tetragonal Cu4 Mn1 Pd3 [#123] / DFT-r2SCAN / incompressibility 160 GPa
Ta4Nb2W3 [I4/mmm], (107) surface / DFT-r2SCAN / WF 4.5 eV
tetragonal Cu2 Ge1 Mg1 Te4 [#121] / HSE06+D3 / calculated minimum direct band gap 1.13 eV / calculated band gap including spin-orbit coupling 0.79 eV / density ρ 5.61 g/cc / formation energy ΔE_cp relative to the most competing phases 31 meV/atom
monoclinic CdC4N2H14Br4 [#14] / G₀W₀@r2SCAN / bandgap calculated with G0W0 5.04 eV
body-centered cubic Mo / r2SCAN+rVV10 / magnetic moment 0.0 Bohr magnetons per atom
Ti6Ge5 [Ibam] / DFT (LDA) / shear modulus 98 GPa / Young modulus 242 GPa
trigonal Pd3 Te4 [#164] / DFT-r2SCAN / shear modulus 25 GPa / Young modulus 69 GPa
monoclinic Cd2 Cl2 P1 [#14] / a search for surface states (r2SCAN+rVV10) (remark: may differ on a face or cut of like energy) / calculated in-gap extent of unoccupied surface states below the bulk CBM 0.00 eV / calculated intrusion of filled surface bands into the bulk gap 0.27 eV / calculated part of the energy gap E_g taken up by surface states 0.27 eV